First-principles data

| crystal | system | method | remark | lowest principal static k-value | median eigenvalue of the static permittivity tensor ε_s | static dielectric constant κ along the highest-permittivity principal axis |
|---|---|---|---|---|---|---|
| (Sc, Nb) co-doped BaTiO3 perovskite (1 Sc and 1 Nb on Ti sites per 8 f.u.) | lowest arrangement found, stress-free, space group Cm, pseudocubic axes a ≤ b ≤ c, single domain at 0 K and fixed strain | DFT-PBEsol | the same calculation in r2SCAN+rVV10 missed its lab check; the cell is polar, so this may be a frozen ferroelectric's response | 31.9 | 74.4 | 90.6 |
| Pb-doped rutile TiO2 with 1 Pb replacing Ti and 2 interstitial H per 16 formula units | lowest arrangement found, stress-free, space group P1, the ideal rutile cell's axes a ≤ b, single domain at 0 K and fixed strain | DFT (LDA) | the same calculation in r2SCAN+rVV10 missed its lab check; the rutile cell can't hold a distortion that may lower it; the gap is narrow, which makes responses unsure; undoped rutile TiO2 comes out much too soft | 95.6 | 103 | 152 |